Simulation summary

Task: estimate the r2SCAN0 result for BaTeO4 [P21/c].
Answer: computed widest gap near the Fermi level 5.644 eV and computed gap between filled and empty levels 5.644 eV

Task: estimate the DFT-LDA result for CaZn3F8 [Cm].
Answer: computed widest gap near the Fermi level 3.682 eV and computed gap between filled and empty levels 3.682 eV